{"compound": "reduced-density amorphous InGaZnO4 (ρ = 4.75 g cm⁻³)", "system": "Ga atom (neighbours O at 1.84, 1.86 and 1.88 Å; H at 1.58 Å; nearest metal Ga at 3.22 Å; 1.58 Å from the defect) at an O vacancy holding one H (charge -1; as H on metal; the missing O was bonded to 2 In and 1 Ga; nearest metals Ga at 1.6 Å, In at 2.3 Å, Ga at 3.3 Å, In at 3.6 Å and In at 3.7 Å)", "method": "DFT-r2SCAN", "remark": "such values missed their lab check; a learned potential made the glass; metals trap two of the electrons, and in HSE06 such forms are almost never as stable as charge +1", "⁷¹Ga QCC (C_Q) [MHz]": -9.6, "EFG asymmetry parameter η": 0.68}
{"compound": "12-formula-unit anatase TiO2 cell containing 2 Lu_Ti and 1 oxygen vacancy (V_O)", "system": "lowest-energy configuration found, zero stress, space group P1, axes of the ideal anatase cell with a ≤ b", "method": "DFT-PBEsol", "remark": "the same calculation in PBEsol on the r2SCAN+rVV10 structure missed its lab check", "high-frequency dielectric constant along a": 5.80, "ε_∞ along b": 5.24, "ε^∞_cc": 5.33}